DFT results

| Compound | Space group | Case | Functional | Remark | Ionization energy [eV] |
|---|---|---|---|---|---|
| ZnHfN2 | R-3m | (11-20) surface, 13.2 Å film | PBEsol | - | 4.3 |
| trigonal PtSnMoS6 | P312 | two-dimensional crystal, 2 layers thick | HLE17 | doubtful: the cells may differ in a second way, such as a distortion that only some of them made, so their differences needn't come from the stated change | 7.2 |
| monoclinic BiSO3F(1 1 0) | P2_1/m | 7.6 Å slab | HSE06 | - | 7.1 |
| orthorhombic InAl2N3(1 0 0) | Imm2 | 9.6 Å slab | HSE06 | - | 6.0 |
| Ga3Al2NP4 | - | (010) thin film, ~8 Å thick, indexed on the ordered crystal's axes, outermost P replaced by Sb | SG4 | - | 4.7 |
| hexagonal SrZnSi(11-20) | P6_3/mmc | 8.5 Å slab | TASK | - | 3.4 |
| triclinic Li5CuO4(1 0 0) | P-1 | 6.6 Å slab | PBEsol+U+D3(BJ) | - | 4.4 |
| orthorhombic Al3PAs2(0 1 0) | Imm2 | 11.9 Å slab | WC | - | 5.3 |
| rhombohedral ordered Cd0.5Zn0.5S0.75Se0.25(11-20) | R3m | 6.0 Å slab | r2SCAN+D4 | - | 6.1 |
| trigonal MgAuP(11-20) | P3m1 | 4.1 Å slab | r2SCAN | - | 5.2 |
| monoclinic SrAgVTe3(0 0 1) | P2_1/m | 9.4 Å slab | HSE06 | - | 5.2 |
| orthorhombic ordered W0.5Mo0.5S1.5Se0.5 | Pmn2_1 | two-dimensional crystal, 3 layers thick | LDA | doubtful | 5.9 |
| monoclinic Cd2ZnS2Te(0 1 0) | Cm | 4.1 Å slab | LDA | - | 6.0 |
| LiBr (lithium bromide) | - | (11-20) thin film, roughly 8 Å in thickness, outermost Br sites occupied by Cl | MS2 | - | 7.5 |
| trigonal Cd5ZnTe6(10-10) | P31m | 13.6 Å slab | r2SCAN | - | 5.5 |
| monoclinic CoTiRhSe4(0 1 0) | Cm | 3.5 Å slab | r2SCAN | - | 5.4 |
| rhombohedral RbScS2(11-20) | R-3m | 11.4 Å slab | PBEsol | - | 4.3 |
| CaZnSbH | R-3m | (11-20) surface, 10.8 Å film | HSE06 | - | 4.5 |
| orthorhombic ordered InSe0.5S0.5 | Imm2 | two-dimensional crystal, 2 layers thick | HISS | - | 6.7 |
| rhombohedral MgSnSi2O6 | R3 | two-dimensional crystal, 2 layers thick | HSEsol | doubtful | 4.3 |
| RbMnO4 | Pnma | (001) surface, 7.6 Å film | PBEsol | - | 7.5 |
| orthorhombic Ga2BN3(1 0 0) | Imm2 | 4.4 Å slab | HSE12s | - | 6.1 |
| Bi5SbSe3Te6 | Cm | sheet, 2 layers | SCAN+rVV10 | doubtful | 5.4 |
| NaAgC2 | P4/mmm | (110) surface, 15.8 Å film | PBEsol+D3 | - | 5.3 |